DFT results

PBEsol ΔSCF on r²SCAN+rVV10 geometries gives a surface Ir atom (bonded to 9 Ir, and to N of the adsorbate; 0.1 Å above the adsorbate-free surface's top heavy atom) beside intact adsorbed N2O on bare Ir(111) (coverage 0.98 per nm²) (remark: at best metastable, as a reacted form is lower) a BE(Ir 4f7/2) relative to the Fermi edge with single-line experimental calibration of 60.78 eV and an Ir 4f7/2 CLS relative to the substrate component of -0.03 eV.